compound & space group & system & theory & remark & surface energy [J m⁻²] \\
\hline
MnNiSn & P63/mmc & (10-10) surface, d_slab = 11.2 Å & r²SCAN & - & 1.39 \\
AgCu6 & Immm & (100) surface, d_slab = 5.3 Å & HSE06 & doubtful: it includes the strain energy of another functional's geometry & 1.36 \\
Sr2CaZn9 & C2/m & (100) surface, 4.5 Å film & PBEsol & - & 0.77 \\
K2VBr6 & C2/m & (110) surface, d_slab = 11.7 Å & r2SCAN+SOC & doubtful: it includes the strain energy of another functional's geometry & 0.07 \\
V8N & P42/mnm & (100) surface, d_slab = 8.6 Å & HSE06 & doubtful: it includes the strain energy of another functional's geometry & 3.01 \\
Au3ZnSn3 & R-3 & (11-20) surface, 7.9 Å film & OFR2 & doubtful: it includes the strain energy of another functional's geometry & 0.57 \\
LaLu2AlO6 & Pmn21 & (010) surface, d_slab = 11.1 Å & r2SCAN+D3(BJ) & - & 1.04 \\
Ta2Nb5 & I4/mmm & (110) surface, d_slab = 9.3 Å & HSE06 & doubtful: it includes the strain energy of another functional's geometry & 2.34 \\